Computed values

rVV10 run on ordered WS1.25Se0.75 in P3m1, at 1.5 GPa (remark: without LO-TO splitting) finished: highest optical phonon frequency at Γ = 415 1/cm
r2SCAN run on K3RbCl4F4 in Amm2 finished: formation energy = -2.01 eV per atom
rev-vdW-DF2 run on NS in P2_1/c, at 3 GPa (remark: without LO-TO splitting) finished: highest optical phonon frequency at Γ = 913 1/cm
PBEsol run on Ga3As2Sb in P3m1 finished: formation energy = -0.22 eV per atom